First-principles data

formula; method; remark; E_form [eV per atom]
glassy Si0.485Al0.405La0.11O1.742; r²SCAN; a learned potential made the glass; -3.094
glassy Ga14Ge40S46; r²SCAN+D3; a learned potential made the glass; -0.282
glassy Si0.6La0.3Al0.1O1.8; r²SCAN; a learned potential made the glass; -3.194
amorphous As24Ge22Ga11.5S42.5; r²SCAN+D3; a learned potential made the glass; -0.236
glassy La0.5Si0.26Al0.24O1.63; r²SCAN; a learned potential made the glass; -3.397
amorphous Si45La36Al19 oxynitride with 20% N; r²SCAN; a learned potential made the glass; -2.886
glassy Si0.545Al0.405Y0.05OxNy (N/(N+O) = 0.4); r²SCAN; a learned potential made the glass; -2.22
glassy As0.4Se0.4Ge0.2; r²SCAN+D3; a learned potential made the glass; -0.0357
glassy Al0.405Si0.335Y0.26O1.667; r²SCAN; a learned potential made the glass; -3.243
amorphous Ge19Ga13Se47.6S20.4; r²SCAN+D3; a learned potential made the glass; -0.311
glassy La0.65Si0.35O1.675; r²SCAN; a learned potential made the glass; -3.472
glassy As24Ge11.5S54.5Si10; r²SCAN+D3; a learned potential made the glass; -0.282